DFT results

- α-Al2O3 [R-3c, rhombohedral], Cu_i–N_O complex, charge +1, spin 1/2, about C1 symmetry, nucleus: O with 4 Al at 1.92 to 2.09 Å and 1 Cu at 2.04 Å, 2.04 Å from the atom with the most spin, mean of 2 alike: hybrid DFT (HSE06) net p spin on the atom (in its PAW sphere) 0.025 electrons
- Sb_3 on ML 1T-PtSe2, most favorable adsorption geometry found, cluster unreacted with the surface: r²SCAN+rVV10 (remark: this method missed its lab check; the intact adatom is only metastable) binding energy per atom against isolated adatoms (positive if bound) 1.41 eV, energy to detach one atom as an isolated adatom 2.11 eV
- reaction Rh(EtCp)(chd)* → Rh(EtCp)* + chd* on Rh(211) precovered with 7.9 O per nm², 1.78 nm² cell, chd: 1,3-cyclohexadiene: rev-vdW-DF2 (remark: this method missed its lab check on clean surfaces' barriers; the layer rearranges into a higher form than its reference, and a lower one may exist; an adsorbate's ring lies on the surface, and has nearly left its metal) activation barrier from the adsorbed reactant 0.13 eV
- tetragonal TiBaO3, K_i: DFT (r2SCAN) (remark: the perfect host is probably unstable at 0 K) distance from the K atom to its nearest neighbour, O (charge +1) 2.23 Å
- rock-salt MgO with 8 Cd for Mg in 16 formula units, one quasi-random cell, stress-free, space group P1, pseudocubic axes a ≤ b ≤ c, single domain at 0 K and fixed strain: DFT-LDA (remark: the same calculation in r2SCAN+rVV10 missed its lab check; the gap is narrow, which makes responses unsure; r2SCAN+rVV10 misses the rise in permittivity seen in real (Be,Mg)O films) mean static permittivity 22.0, static permittivity along a 20.8, static permittivity along b 21.3, static permittivity along c 23.9
- cleavage of one Br atom from adsorbed SiBr2Cl to form SiBrCl* and Br* on the Sc/Si termination of ScSi(010) (axes chosen so that c < a < b): RPBE//rev-vdW-DF2 (remark: not checked against measurements) reaction energy (each species adsorbed separately) -1.23 eV
- a-InGaZnO4 obtained at a quenching rate of 3 K ps⁻¹, O atom (neighbours Ga at 1.82 Å (which has 4 O), Zn at 2.04 Å (4 O), In at 2.15 Å (5 O); 4.0 Å from the defect) at an O vacancy (charge 0; the missing O was bonded to 2 In and 1 Zn; nearest metals Zn at 1.6 Å, In at 1.9 Å, In at 1.9 Å, Ga at 3.3 Å and Zn at 3.6 Å), broadened by 1 eV, energy scale aligned to the experimental peak of ZnO: LAK with a full core hole on r²SCAN geometries (remark: not checked against measurements; a learned potential made the glass) peak cross-section of the O K-edge absorption (the only peak) 0.93 Mb
- amorphous WN with one added Ga atom, relaxation started from the biggest holes in the network, averaged over sites: RPBE on r²SCAN geometries (remark: not checked against measurements; a learned potential made the glass; the glass settled further at some sites; an estimate, as the glass settled further at some sites) solution energy (against bulk Ga) 1.17 eV
- h-BN [P63/mmc], Mg on B's site next to Mg on B's site, at the measured lattice, charge -1, spin 1/2, about C1 symmetry, nucleus: N with 2 B at 1.40 Å and 1 Mg at 1.94 Å, 2.73 Å from the atom with the most spin: DD-PBE0 on HSE06 geometries (remark: this charge is never the stable one) isotropic ¹⁴N hyperfine coupling a 13.7 MHz, axial ¹⁴N hyperfine coupling b (A∥ = a + 2b) 2.83 MHz, quadrupole coupling eQVzz/h of ¹⁴N -2.48 MHz, net spin on the atom (in its Voronoi cell) 0.049 electrons
- aqueous process that converts H2O2 + In(OH)2(NHInF(OH)(H2O))(H2O) to InF(OH)(OOH)(H2O) + In(OH)2(NH2)(H2O), 1 M in pure H2O, no dissociation, no explicit solvent waters: ωB97M-V/SMD//B3LYP-D4 (remark: checked against only a few measurements) Gibbs energy of reaction at 25 °C 20.6 kJ/mol, electronic energy of reaction 30.9 kJ/mol
- amorphous InGaZnO_x (In/Ga/Zn molar ratio 5/1/6), Zn atom (bonded to 4 O; 2.63 Å from the defect) at interstitial H (charge -1; as H on metal; nearest metals In at 1.8 Å, Ga at 2.2 Å, Zn at 2.6 Å, Zn at 2.7 Å and Ga at 2.9 Å): HSE06 on r²SCAN geometries (remark: such values missed their lab check; a learned potential made the glass; usually not the lowest form at this charge; the sign means little, as η is near 1) quadrupole coupling C_Q of ⁶⁷Zn -20.5 MHz
- near-interfacial H_i defect in an a-Al2O3/a-Si3N4 stack, within amorphous Si3N4, 2.4 Å off interface 2, attached to 1 N in charge state q = +1, to 1 Si in charge state q = -1: hybrid DFT (HSE06) (remark: one site in one model) net spin moment (charge state 0) 1 μB, length of the H atom's shortest bond, to Si (charge state 0) 1.466 Å, intrinsic atomic orbital (IAO) charge of the H atom (charge state 0) -0.16 e, largest Hirshfeld spin of one atom, on N (charge state 0) 0.68 μB
- Al [Fm-3m, cubic], randomly placed Cu atoms on Al sites, N_defects/N_sites = 25.0/100: DFT (PBEsol) density 4.07 g/cm³, volume change from the perfect crystal with as many sites (uncertain by 0.5 points or more) -9.1 %
- nickel silicide (Ni2Si) [Pnma, orthorhombic], B trapped at a vacancy of Ni, energetically preferred site on the Ni sublattice: PBEsol on rescaled r²SCAN geometries (remark: not checked against measurements; includes the vacancy's move to another kind of site) log10 of the vacancies per host atom needed to trap half of the B (100 °C) -12.0, log10 of the vacancies per host atom needed to trap half of the B (400 °C) -6.9, log10 of the vacancies per host atom needed to trap half of the B (800 °C) -4.6
- Y-doped rutile TiO2 with 2 Y replacing Ti and 1 O vacancy per 8 formula units, lowest arrangement found, (110) film clamped to the lattice of SnO2, space group Imm2: DFT-LDA (remark: not checked against measurements; for one orientation of the dopants; the film keeps a shear from its dopants' order) strain imposed on the film's plane through the basal lattice constant (positive if tensile) 0.61 %, strain imposed on the film's plane through lattice constant c (positive if tensile) 2.96 %
- wurtzite ZnO, V_Zn–Cu_Zn complex, net spin moment: 3 μB for charge 0, 2 μB for charge -1: hybrid DFT (HSE06) transition level above valence band (0/-1) 0.77 eV, transition level below conduction band (0/-1) 1.78 eV
- hafnon (HfSiO4), Sb_Hf, net spin moment: 1 μB for charge -4, 0 μB for charge -5: HISS (remark: one charge is never the lowest (negative U); it has rearranged away from the named sites; an unsure charge correction; such barriers missed their lab check, and real ones can be far lower) classical capture barrier from the configuration-coordinate curves (electron capture at charge -4) 0.02 eV, Marcus capture barrier (electron capture at charge -4) 0.02 eV
- the reaction SiH2OH* → SiHOH* + H* on Mo/Si-terminated tetragonal MoSi2(110): rev-vdW-DF2 Si-H distance in the transition state (breaking bond) 3.29 Å, magnitude of the transition state's imaginary frequency (rigid slab) 513 cm-1, net Bader charge on the adsorbate in the transition state -0.61 e, zero-point correction to the forward barrier -0.05 eV
- Ni(PF3)4 adsorbed on Al-terminated NiAl(100): detailed balance with unit sticking on r²SCAN+rVV10//rev-vdW-DF2 (remark: the same calculation in rev-vdW-DF2 missed its lab check on binding energies; some starts fell apart, so it may be short-lived) log10 of the desorption rate constant in s⁻¹ (200 °C) 12.4, log10 of the desorption rate constant in s⁻¹ (300 °C) 13.1, log10 of the desorption rate constant in s⁻¹ (400 °C) 13.6
- amorphous InGaZnO_x (In/Ga/Zn molar ratio 1/3/6), Zn atom (bonded to 4 O; 2.54 Å from the defect) at interstitial H (charge -1; as H on metal; nearest metals In at 1.8 Å, Zn at 1.9 Å, Zn at 2.5 Å, Zn at 3.0 Å and Zn at 3.0 Å): DFT (r2SCAN) (remark: such values missed their lab check; a learned potential made the glass; usually not the lowest form at this charge) quadrupole coupling C_Q of ⁶⁷Zn -19.2 MHz, field-gradient asymmetry η 0.58
- reaction Ta((CH3)3CN)(N(CH3)2)2* → Ta((CH3)3CN)(N(CH3)2)* + N(CH3)2* on N-terminated ε-TaN(10-11): rev-vdW-DF2 Ta-N distance in the transition state (breaking bond) 3.23 Å, magnitude of the transition state's imaginary frequency (rigid slab) 79 cm-1, net Bader charge on the adsorbate in the transition state -0.52 e, zero-point correction to the forward barrier -0.02 eV
- the reaction Co(cyclo[C(CHCH3)CHCHCHCH])(EtCp)* → Co(EtCp)* + cyclo[C(CHCH3)CHCHCHCH]* on Si-terminated CoSi2(111) precovered with 16.1 Si per nm², 1.49 nm² cell: optB88-vdW//rev-vdW-DF2 (remark: the same calculation in rev-vdW-DF2 missed its lab check on clean surfaces' barriers; DFT didn't follow the whole path) activation barrier from the adsorbed reactant 1.64 eV, reverse activation barrier from the separately adsorbed products 2.91 eV
- adsorbed Sb monomer at a type-B step (triangular microfacet) on Hf(0001): RPBE (remark: not checked against measurements) adsorption energy at the step's foot, from the free atom (negative if bound) -4.522 eV
- Mg solute occupying a host-atom site in the Σ5 (210)/[001] symmetric tilt GB of fcc Cu, GB area per Mg atom 0.14 nm², pulled perpendicular to the GB at 0 K with Poisson contraction suppressed, GBs spaced 12 Å apart in a 30-site bicrystal of minimum transverse size 3.6 Å: RPBE (remark: not checked against measurements) change in the ideal tensile strength from the clean boundary's -26.8 %